{"formula": "an adlayer of N(CH3)3 on Al/Rh-terminated RhAl(110)", "case": "1.01 nm² cell", "xc": "rev-vdW-DF2", "electron work function at a surface coverage of 1.0 nm⁻² [eV]": 3.91, "Bader net charge per adsorbed species (mean) at 1.0/nm² [e]": -0.09, "electron work function at a surface coverage of 2.0 nm⁻² [eV]": 3.21, "Bader net charge per adsorbed species (mean) at 2.0/nm² [e]": -0.11, "electron work function at a surface coverage of 3.0 nm⁻² [eV]": 2.96, "Bader net charge per adsorbed species (mean) at 3.0/nm² [e]": -0.08}
{"formula": "overlayer of SiH on Si-terminated TaSi2(10-12)", "case": "cell cross-section 1.53 nm^2", "xc": "rev-vdW-DF2", "remark": "the surface itself rearranges", "electron work function at a surface coverage of 7.9 nm⁻² [eV]": 4.47, "Bader net charge per adsorbed species (mean) at 7.9/nm² [e]": -0.15, "electron work function at a surface coverage of 11.8 nm⁻² [eV]": 4.31, "Bader net charge per adsorbed species (mean) at 11.8/nm² [e]": -0.09}
{"formula": "(2×1) O/Mo(110) surface (1/2 ML O in 3-fold hollows) with an additional 14.3 adsorbed F per nm²", "case": "1.12 nm^2 surface supercell", "xc": "RPBE//r2SCAN+rVV10", "remark": "a rebuilt layer, which a real surface needn't reach; r2SCAN+rVV10 missed its lab check on level shifts", "surface work function [eV]": 6.36, "change in work function from the unmodified surface [eV]": 1.46}
{"formula": "single Sb adatom on suspended graphene containing a H-passivated divacancy, one H on each of its 4 edge atoms", "case": "adsorption geometry, 74-atom sheet under periodic boundary conditions", "xc": "r2SCAN+rVV10", "E_vac − E_F on the atom's side [eV]": 4.12}
{"formula": "epitaxial Cu strained to the in-plane lattice of Au(111)", "case": "3 monolayers", "xc": "r2SCAN+rVV10", "workfunction [eV]": 4.45, "shortest interfacial bond length to substrate Au [Å]": 2.64, "Bader charge per atom in the first layer [e]": 0.17, "magnitude of the Hirshfeld spin moment per top-layer atom [μB]": 0.00, "first moment of the top layer's d-projected DOS relative to E_F [eV]": -2.13}
{"formula": "adlayer of Me-amd on Al/Co-terminated CoAl(110)", "case": "1.6 nm² cell, Me-amd: N,N'-dimethylacetamidinate", "xc": "rev-vdW-DF2", "remark": "at best metastable in rev-vdW-DF2; a forced packing, past saturation; the program warned about an electronic state", "electron work function at a surface coverage of 5.0 nm⁻² [eV]": 2.87, "Bader net charge per adsorbed species (mean) at 5.0/nm² [e]": -0.82}
{"formula": "TiSi2", "sg": "Fddd", "case": "free-standing 2.98 nm thick (001) film, with a the shortest axis and c the longest, 14 atomic layers", "xc": "r²SCAN", "remark": "this method missed its lab check on elements' work functions", "WF [eV]": 3.60}
{"formula": "Cu", "sg": "Fm-3m, #225", "case": "free-standing 1.24 nm thick (111) film, 6-atomic-layer slab, ordered N adsorption on the top side at a coverage of 9 × 10¹⁴ atoms/cm²", "xc": "RPBE on rescaled r2SCAN geometries", "remark": "this method missed its lab check on elements' work functions", "mean work function φ (upper and lower surfaces) [eV]": 5.49}